First-principles data

CaCuGe2O6 (P21/c), at 600 K | r2SCAN meta-GGA | a-axis κ$_{ph}$ within one 100 nm crystallite 1.8 W/m·K | lattice thermal conductivity κ$_L$ of an individual 100 nm crystallite along the b axis 1.8 W/m·K | intragranular κ$_{lat}$ along the c axis (grain size 100 nm) 2.2 W/m·K
hexagonal LiSrPO$_4$ (P6$_1$, No. 169), at 600 K | r2SCAN meta-GGA | a-axis κ$_{ph}$ within one 100 nm crystallite 1.1 W/m·K | lattice thermal conductivity κ$_L$ of an individual 100 nm crystallite along the b axis 1.1 W/m·K | intragranular κ$_{lat}$ along the c axis (grain size 100 nm) 1.2 W/m·K
orthorhombic NiTi$_2$O$_5$ (Cmcm, No. 63), at 600 K | r2SCAN+U | a-axis κ$_{ph}$ within one 100 nm crystallite 3.9 W/m·K | lattice thermal conductivity κ$_L$ of an individual 100 nm crystallite along the b axis 3.2 W/m·K | intragranular κ$_{lat}$ along the c axis (grain size 100 nm) 3.1 W/m·K
hexagonal MoO$_3$ (P6$_3$, No. 173), at 300 K | r2SCAN meta-GGA | a-axis κ$_{ph}$ within one 100 nm crystallite 4.6 W/m·K | lattice thermal conductivity κ$_L$ of an individual 100 nm crystallite along the b axis 4.6 W/m·K | intragranular κ$_{lat}$ along the c axis (grain size 100 nm) 6.2 W/m·K
ScInO3 (R-3), at 600 K | r2SCAN meta-GGA | a-axis κ$_{ph}$ within one 100 nm crystallite 3.8 W/m·K | lattice thermal conductivity κ$_L$ of an individual 100 nm crystallite along the b axis 3.8 W/m·K | intragranular κ$_{lat}$ along the c axis (grain size 100 nm) 3.4 W/m·K
double perovskite Y$_2$NiMnO$_6$, at 600 K | r2SCAN+U | a-axis κ$_{ph}$ within one 100 nm crystallite 2.9 W/m·K | lattice thermal conductivity κ$_L$ of an individual 100 nm crystallite along the b axis 2.9 W/m·K | intragranular κ$_{lat}$ along the c axis (grain size 100 nm) 3.1 W/m·K
orthorhombic Ba$_4$AlSbO$_8$ (Cmmm, No. 65), at 300 K | r2SCAN meta-GGA | a-axis κ$_{ph}$ within one 100 nm crystallite 3.7 W/m·K | lattice thermal conductivity κ$_L$ of an individual 100 nm crystallite along the b axis 2.4 W/m·K | intragranular κ$_{lat}$ along the c axis (grain size 100 nm) 3.6 W/m·K
brownmillerite-type Sr$_2$MnAlO$_5$, at 300 K | r2SCAN+U | a-axis κ$_{ph}$ within one 100 nm crystallite 1.6 W/m·K | lattice thermal conductivity κ$_L$ of an individual 100 nm crystallite along the b axis 2.5 W/m·K | intragranular κ$_{lat}$ along the c axis (grain size 100 nm) 3.3 W/m·K